Formula, Symmetry, Functional, Result
orthorhombic Mg2InPN4, No. 31, HSE, electron effective mass m* 0.30 m0
RbNa2CuO2, I4mm, r2SCANh, "calculated direct gap Eg,dir 3.354 eV"